Simulation summary

compound  symmetry  system  functional  result
zinc-blende InAs  F-43m, No. 216  boron at the arsenic position, charge state -2  HSE06  d(B–In) for the 4 closest In atoms 2.27 angstrom; B–In bond-stretching force constant (4 nearest In neighbours) 6.9 eV/Å²
zinc-blende InP  F-43m  interstitial B, charge +1  r2SCAN  distance from B to each of its 3rd to 4th closest In neighbors 3.12 angstrom; B–In bond-stretching force constant k (3rd–4th closest In atoms) 0.3 eV/Å²
bixbyite In2O3  Ia-3  interstitial B, charge +3  r2SCAN  separation of boron from its 2nd nearest neighbouring indium atom 2.71 angstrom; B–In stretching force constant for the 2nd nearest In atom 4.8 eV/Å²